[DFT-HSE06] Cl6 Cs2 K1 Y1 [Fm-3m, cubic]: theoretical least direct gap = 6.52 eV
[DFT-HSE06] Cs2 Pb1 Sn1 [C2/c, monoclinic]: theoretical least direct gap = 1.38 eV